{"formula": "HfTiSe4", "case": "freestanding sheet, under an in-plane biaxial strain of +0.75%", "xc": "DFT-PBE", "strain energy [meV per atom]": 0.715, "average in-plane stress (tensile positive) [N/m]": 0.545}